Nb$_{4}$MoSb$_{4}$ (I4/m) by r²SCAN => net spin moment 0.00 μB per atom
LiNbOCl4 (C2) by HSE06 => theoretical VBM–CBM gap 3.78 eV
W$_{2}$BeB (Amm2) by r²SCAN => volume per atom 10.8 Å³ per atom
Tl3PO3S (P63) by r²SCAN+rVV10 => net spin moment 0.00 μB per atom